First-principles data

According to r²SCAN, P on Ge's site with added H near the interface of pseudomorphic Si0.5Ge0.5 on Si(001) (3.5 Å into the Si0.5Ge0.5 from interface 1) (remark: one site in one model; the passivant doesn't stay bonded at the defect; this method missed its lab check) has a Si-H bond length (charge state 0) of 1.583 Å, a harmonic Si-H stretch wavenumber (charge state 0) of 1571 cm-1, an anharmonic Si-H stretch wavenumber (charge state 0) of 1460 cm-1, a harmonic Si-D stretch wavenumber (charge state 0) of 1130 cm-1 and an anharmonic Si-D stretch wavenumber (charge state 0) of 1072 cm-1.